{"formula": "HfGaS2", "sg": "R-3m", "xc": "WC", "remark": "doubtful: it includes the strain energy of another functional's geometry", "E_f [eV per atom]": -1.06}
{"formula": "trigonal Ba2CaNb3O9", "sg": "P-3m1, no. 164", "xc": "r2SCAN", "E_f [eV per atom]": -3.12}
{"formula": "monoclinic SbAsTe3", "sg": "C2/m, no. 12", "xc": "PET-MAD-S 1.6 (machine-learned potential)", "remark": "doubtful: it includes the strain energy of another functional's geometry", "E_f [eV per atom]": -0.06}
{"formula": "HfNbS3Te", "sg": "P3m1", "xc": "PET-OMat-S (machine-learned potential)", "remark": "doubtful: it includes the strain energy of another functional's geometry", "E_f [eV per atom]": -1.03}
{"formula": "AgNaAl2Te4", "sg": "I-4", "xc": "PBEsol", "E_f [eV per atom]": -0.43}
{"formula": "rhombohedral V2WNb2", "sg": "R-3m, no. 166", "xc": "RPA@r2SCAN", "E_f [eV per atom]": 0.01}
{"formula": "Co2Sn3", "sg": "P-4c2", "xc": "r2SCAN", "remark": "doubtful: it includes the strain energy of another functional's geometry", "E_f [eV per atom]": 0.17}
{"formula": "Hf2Zr4FeSn2", "sg": "Amm2", "xc": "HSE06", "E_f [eV per atom]": -0.26}
{"formula": "trigonal Ag2CdSTe", "sg": "P3m1, no. 156", "xc": "r2SCAN", "E_f [eV per atom]": -0.24}
{"formula": "VMn2", "sg": "Fd-3m", "xc": "MACE-MPA-0 (machine-learned potential)", "E_f [eV per atom]": -0.14}
{"formula": "orthorhombic Ba5Bi4", "sg": "Cmce, no. 64", "xc": "LAK", "remark": "doubtful: it includes the strain energy of another functional's geometry", "E_f [eV per atom]": -1.01}
{"formula": "rhombohedral ZrNb2MoC4", "sg": "R-3m, no. 166", "xc": "PBEsol", "E_f [eV per atom]": -0.54}
{"formula": "monoclinic CrNb4", "sg": "C2/m, no. 12", "xc": "HSE06", "E_f [eV per atom]": 0.28}
{"formula": "tetragonal Ti3RuZn2", "sg": "P4/mmm, no. 123", "xc": "r2SCAN+rVV10", "remark": "doubtful: it includes the strain energy of another functional's geometry", "E_f [eV per atom]": -0.43}
{"formula": "orthorhombic Ir2Ta", "sg": "Pnma, no. 62", "xc": "r2SCAN", "E_f [eV per atom]": -0.67}
{"formula": "Mn16SnGe", "sg": "C2/m", "xc": "PBEsol", "E_f [eV per atom]": 0.00}